H$_{8}$SiBC$_{4}$N (P-1) was studied in r2SCAN+D4, where its ρ equals 1.25 g/cm^3 and its decomposition energy (negative if stable) equals 429 meV atom⁻¹.
In experiments on Zr2Si (I4/mcm), the band gap is 0 eV (tetragonal, metallic, no gap). Within r²SCAN, Zr$_{2}$Si (I4/mcm) is found to have a computed energy gap of 0.00 eV.
Within r2SCAN+rVV10, the (10-11) Al$_{2}$Hg$_{9}$Ge$_{4}$F$_{24}$ surface (P-3) is found to have a surface formation energy of 0.43 J/m2.
Rh$_{2}$Ta$_{4}$C (Fd-3m) was studied in r²SCAN, where its cell volume per atom equals 15.0 Å³/atom.
Within r²SCAN, SnLi$_{2}$Se$_{2}$Cl$_{2}$ (P-3m1) is found to have a shear modulus G of 11 GPa and an E of 27 GPa.
Within Eliashberg theory (on r2SCAN's linear response, with PBEsol's spin-orbit correction), Pt$_{4}$Sc$_{4}$Sb$_{3}$Te (P-43m) (spin-orbit: if heavy) is found to have a T$_{c}$ (iso. Eliashberg, r2SCAN, incl. any SOC correction) of 3.8 K, an anisotropic Eliashberg T$_{c}$ (r2SCAN, with any spin-orbit correction) of 4.3 K, an EPC constant λ (r2SCAN, SOC-corrected where applicable) of 0.73, an Allen-Dynes logarithmic average frequency ω$_{ln}$ (r2SCAN, any SOC correction included) of 11.7 meV, an electronic heat capacity coefficient calculated with r2SCAN, after any correction for spin-orbit interaction of 27.35 mJ/(mol K²) and a defect-free London length λ$_{L}$ calculated with r2SCAN, including the spin-orbit correction if any of 129 nm.
Ti$_{3}$Gd$_{4}$O$_{12}$ (P-1) was studied in r²SCAN, where its ρ equals 7.31 g/cm^3, its decomposition energy (negative if stable) equals 32 meV atom⁻¹ and its cohesive energy E$_{c}$ equals 6.97 eV atom⁻¹.
InHg$_{2}$AgS$_{4}$ (I-42m) was studied in r²SCAN, where its net magnetic moment μ equals 0.00 μB/atom.
Within r²SCAN, Zr$_{16}$Al$_{3}$Ca$_{2}$N$_{21}$ (R3m) is found to have a B$_{0}$ of 232 GPa.
the (100) GaAsO$_{4}$ surface (Cmmm) was studied in r²SCAN, where its surface formation energy equals 0.54 J/m2.
Within r²SCAN, Ga$_{3}$Cu$_{6}$Co (P4/mmm) is found to have a hyperbolic bandwidth of 0.00 eV, a chroma √(a*² + b*²) of 17, a CIE L* of 81, an a* value of 5, a b* of 16 and a smallest eigenvalue of the plasma frequency tensor of 5.78 eV.
Experiment gives MnO2 (phase not stated) a formation enthalpy of -519.7 kJ/mol (298 K). Within HSE, MnO$_{2}$ (Pbcn) is found to have a formation energy from the elements of -1.60 eV atom⁻¹.